Computed values

Ti2Ni2AlSb (space group R3m), +1.6% biaxial strain parallel to (0001); DFT (LDA) (remark: doubtful); directionally averaged hole effective mass (harmonic mean): 0.921 m_e
Ga2AsCl (space group Pmn2_1); rev-vdW-DF2; density ρ: 4.701 g/cm3; average distance from each atom to its closest neighbor: 2.437 Å; lattice constant a: 4.022 Å; b-axis lattice constant: 8.578 Å; cell parameter along the c axis: 5.115 Å; average distance from the As site to its 3 nearest neighbors: 2.501 Å